Computed values

Compound; Symmetry; Case; Theory; Remark; Result
TaLuC2; R-3m; -; r²SCAN; -; bulk modulus B0 231 GPa
ZrBiO4; P-1; -; r²SCANh; with spin-orbit coupling; energy relative to the most stable decomposition products 53 meV per atom
RuHf8Te6; Pmmn; (012) surface plane; r²SCAN; -; surface formation energy 0.7 J m⁻²
Sc4GeSe3; I4/mmm; -; Meep, on r²SCAN; -; "wire-grid polarizer extinction ratio at 365 nm 18.2 dB; TM transmittance of the wire-grid polarizer at 365 nm 66 %"
cubic antiperovskite PbSr3O; -; (210) surface plane; r²SCAN; -; work function Φ 2.7 eV
AlBa2Ge2; Ibam; -; r²SCAN; -; formation enthalpy -0.6 eV/atom
CuPt-ordered AlGaAs2; R3m; -; r²SCAN+rVV10; -; formation enthalpy -0.5 eV/atom
SrAl2Sb2O7; R32; -; r²SCAN+rVV10; -; magnetic moment 0.0 μB per atom